Simulation summary

At the r2SCAN+rVV10 level, the reaction Si-H + NH3 → Si-NH2 + H2 of one molecule with one Si-H bond in amorphous hydrogenated silicon carbide (a-SiC:H) containing 42 at.% hydrogen (Si40C44H60 model) (at one 1.49 Å bond picked as typical, with the attacked Si bonded to 2 H and 2 C, and the leaving H to 1 Si, in the product) (remark: the glass is a bond-switching model) shows a Si–N distance (attacked atom to the molecule's N) of 1.72 Å.
At the r2SCAN+rVV10 level, the reaction Si-CH3 + NH3 → Si-NH2 + CH4 of one molecule with one Si-CH3 bond in methylated silica glass (SiCOH) with equal numbers of methyl groups and Si atoms (simulation cell Si22C22O33H66) (after the molecule has cleaved one typical 1.84 Å bond between the attacked Si center with 3 O and 1 C ligands and a leaving C connected to 3 H and 1 Si at 109, 111 and 113 degrees to that bond) (remark: the glass is a bond-switching model) shows a Si–N distance (attacked atom to the molecule's N) of 1.70 Å.